[HSE06] ScWF₆ (Fm-3m): DOS near E_F (about ±0.2 eV) = 1.305 states/eV per atom
[r2SCAN+D3(BJ)-ATM] VSn₃ (I4/mmm): DOS near E_F (about ±0.2 eV) = 0.672 states/eV per atom, mean Fermi velocity ⟨v_F⟩ = 4.742 10⁵ m/s, spin polarization near the Fermi level = 40.43 %
[r2SCAN] Nb2GaC MAX phase (P63/mmc), -1.5% biaxial strain in the (0001) plane: DOS near E_F (about ±0.2 eV) = 0.395 states/eV per atom, energy difference ΔE with respect to the unstrained lattice = 5.751 meV/atom, direction-averaged in-plane stress σ_ip (positive for tension) = -4.476 GPa
[PBEsol] YNi₂Zn₃ (P6/mmm): DOS near E_F (about ±0.2 eV) = 0.634 states/eV per atom, Voigt–Reuss–Hill shear modulus = 56.75 GPa, E_Hill = 147.4 GPa, elastic stiffness constant C11 = 186.0 GPa, elastic stiffness constant C12 = 72.48 GPa, elastic stiffness constant C13 = 94.79 GPa
[TM] Nb₅Ta₂ (R-3m): DOS near E_F (about ±0.2 eV) = 1.448 states/eV per atom
[HSE06] Pd₆Ag₂B (Fm-3m) (remark: doubtful): DOS near E_F (about ±0.2 eV) = 0.198 states/eV per atom
[HSE06] TiIrSi₂ (Pmn2₁): DOS near E_F (about ±0.2 eV) = 0.351 states/eV per atom
[HSE06] CuTaSn (P6₃/mmc): DOS near E_F (about ±0.2 eV) = 0.608 states/eV per atom